Computed values

LDA against the same mixture relaxed again predicts that Ni4Sb3Te5 (space group No. 146) (compare: mixture) has an energy in LDA above the mixture of its competing phases of 25 meV per atom.